Simulation summary

We ran rVV10 on rhombohedral As2 Pb1 Te4 (R-3m) and found that its volume is 31 Å³/atom.

We ran r2SCAN-L on Cu5Si (P-62m) and found that its volume is 12 Å³/atom.